| Compound | Theory | Remark | W_sep [J/m²] |
|---|---|---|---|
| dinickel germanide (100) deposited on KLaO2(10-14) | r2SCAN+rVV10 | this method failed a lab check: work of separation | 1.32 |